First-principles data

- orthorhombic CoCrSb (cobalt chromium antimonide) in #62: r²SCAN density of states N(E) averaged over approximately EF ± 0.4 eV 0.638 states/eV per atom, spin polarization near EF -3.21 %, highest spin moment of any atom 3.545 μ_B
- La2Co17 in R-3m: r²SCAN density of states N(E) averaged over approximately EF ± 0.4 eV 0.990 states/eV per atom, spin polarization near EF -69.33 %, highest spin moment of any atom 1.826 μ_B
- MoSi2C3 in Cmc21: TM density of states N(E) averaged over approximately EF ± 0.4 eV 0.404 states/eV per atom
- orthorhombic Hf3NbO8 (hafnium niobium oxide) in #65: HISS density of states N(E) averaged over approximately EF ± 0.4 eV 0.210 states/eV per atom
- triclinic intermetallic MnPd4Ag in #2: GGA-PBEsol density of states N(E) averaged over approximately EF ± 0.4 eV 0.817 states/eV per atom, Γ-point frequency of the computational cell's topmost phonon branch 218.3 cm^-1, highest spin moment of any atom 3.928 μ_B
- monoclinic HfV2N3 (hafnium vanadium nitride) in #11, in the HfTi2N3 lattice: HSEsol density of states N(E) averaged over approximately EF ± 0.4 eV 0.167 states/eV per atom
- NbHfPt2S8 in C2/m: MS1 density of states N(E) averaged over approximately EF ± 0.4 eV 0.224 states/eV per atom
- monoclinic intermetallic Ag3Rh3Ir6Al4 in #8, P = 8 GPa: GGA-PBEsol density of states N(E) averaged over approximately EF ± 0.4 eV 0.830 states/eV per atom
- trigonal antimony selenide bromide (SbSeBr) in #156, 25% unlike-species pairs, P3m1 ordering: LDA density of states N(E) averaged over approximately EF ± 0.4 eV 0.384 states/eV per atom
- monoclinic ZrSnPtSe3Te3 in #8, +2.4% equibiaxial strain in (100): optB88-vdW density of states N(E) averaged over approximately EF ± 0.4 eV 0.255 states/eV per atom
- monoclinic ordered NbSe0.75S1.25 in #8, 50% unlike-species pairs, Cm ordering: HSE06+D3(BJ) density of states N(E) averaged over approximately EF ± 0.4 eV 0.440 states/eV per atom
- trigonal VPtS3Se in #156, ferromagnetic (10-10) sheets with alternating magnetization: r2SCAN+D3(BJ) density of states N(E) averaged over approximately EF ± 0.4 eV 0.389 states/eV per atom, highest spin moment of any atom 1.237 μ_B, ΔE with respect to the FM-initialized state 58.92 meV per V atom
- hexagonal titanium aluminium carbide 312 (Ti3AlC2) in #194: r²SCAN density of states N(E) averaged over approximately EF ± 0.4 eV 0.298 states/eV per atom
- tetragonal FeSb2O6 in #136: TM density of states N(E) averaged over approximately EF ± 0.4 eV 0.147 states/eV per atom, spin polarization near EF -83.41 %, highest spin moment of any atom 3.657 μ_B
- MnRu4Pb3 in I4/mmm: r²SCAN density of states N(E) averaged over approximately EF ± 0.4 eV 0.612 states/eV per atom, Voigt–Reuss–Hill shear modulus 51.48 GPa, Young's modulus (Voigt–Reuss–Hill average) 139.8 GPa, Γ-point frequency of the computational cell's topmost phonon branch 206.4 cm^-1, highest spin moment of any atom 4.054 μ_B, νH 0.358
- Y3Co3Ge in Cmcm: HSE06 (remark: doubtful: it relaxed to a cell whose proportions differ from the given one's by over 8%) density of states N(E) averaged over approximately EF ± 0.4 eV 0.579 states/eV per atom